Computed values

t-Hf₀.₅Zr₀.₅O₂:Mg (P42/nmc) with 3.12% Mg on the cation sublattice and 1.56% charge-compensating V_O on the O sublattice, zero external stress, random alloy modelled by one Zr₁₆Hf₁₅MgO₆₃ SQS by r2SCAN+rVV10 (remark: not checked against measurements) → shortest lattice parameter of the pseudocubic cell 5.064 Å, pseudocubic lattice parameter b_pc, with a_pc ≤ b_pc ≤ c_pc 5.065 Å, maximum pseudocubic lattice parameter 5.172 Å
ZnEt2 adsorbed on TiN(111), with a full layer of O in the places of the next N, and H on one O in three, not dissociated, surface concentration 0.62E14 cm-2 by r2SCAN+rVV10 (remark: an idealized termination) → length of the shortest adsorbate-to-surface Zn-O bond 2.25 Å, largest-magnitude change in Zn-C bond length on adsorption (signed) 0.046 Å
O + Hg system (two neutral atoms in free space), lowest state found, referenced to the free atoms by scalar-relativistic r2SCAN (remark: not checked against measurements) → interaction energy ΔE_int at 0.5 Å 989.1 eV, interaction energy ΔE_int at 0.6 Å 544.5 eV, interaction energy ΔE_int at 0.7 Å 311.4 eV, interaction energy ΔE_int at 0.8 Å 184.6 eV, interaction energy ΔE_int at 0.9 Å 111.8 eV, interaction energy ΔE_int at 1 Å 67.95 eV
elementary step *RhCl(PF₃)₂ + *BH₂ → *Rh(PF₃)₂ + *BH₂Cl on the Rh(111) surface by harmonic transition-state theory on rev-vdW-DF2 (remark: this method missed its lab check on barriers; further bonds break past the saddle) → log10 of the forward rate coefficient in s⁻¹ per surface site at 200 °C, for unit coverages of the reactants 7.9, log10 of the forward rate coefficient in s⁻¹ per surface site at 300 °C, for unit coverages of the reactants 8.7, log10 of the forward rate coefficient in s⁻¹ per surface site at 400 °C, for unit coverages of the reactants 9.3, 300 °C reverse rate constant per site at unit coverages, log10(k/s⁻¹) 11.1